Cu2Ge2As3P (C2) was studied in r2SCAN meta-GGA, where its copper 3d density of states at the Fermi energy per eV per copper atom equals 0.38, its germanium 4s density of states at the Fermi energy per eV per germanium atom equals 0.022, its germanium 4p density of states at the Fermi energy per eV per germanium atom equals 0.14, its arsenic 4s density of states at the Fermi energy per eV per arsenic atom equals 0.027, its arsenic 4p density of states at the Fermi energy per eV per arsenic atom equals 0.70 and its phosphorus 3p density of states at the Fermi energy per eV per phosphorus atom equals 0.53.